DFT results

| formula | symmetry | method | lowest zone-center optical phonon frequency (negative if imaginary) [cm^-1] |
|---|---|---|---|
| Ga6AlN2As5 | Cm | GFN1-xTB (tight binding) | 49.59 |